Computed values

SrAgP [P63/mmc, #194], (11-20) face, 4.4 Å film by PBEsol => surface energy 0.92 J/m2
thortveitite-type Sc2Ge2O7 [C2/m], (110) surface, 5.1 Å film by r²SCAN => ionization energy 7.49 eV